NH2/H-terminated Si(100)-(2×1) (one of each per dimer, all NH2 on the same side of the dimer row), Cl atom (in Cl2MoO; bonded to Mo; one of 2 alike) of reacted MoO2Cl2 (split into Cl2MoO (on N) and O (on Si)), coverage = 0.85/nm2 / r2SCAN+rVV10 (remark: other products may be lower) / d(Cl–Mo): 2.39 angstrom / height above the topmost non-hydrogen atom of the adsorbate-free surface: 1.9 angstrom
Ru(0001), with a quarter layer of O in hcp hollows (2×2), Cl atom (bonded to Mo; one of 2 alike) of intact adsorbed MoCl5, coverage 0.99 per nm² / r2SCAN+rVV10 (remark: at best metastable, as a reacted form is lower) / d(Cl–Mo): 2.32 angstrom / height above the topmost non-hydrogen atom of the adsorbate-free surface: 2.7 angstrom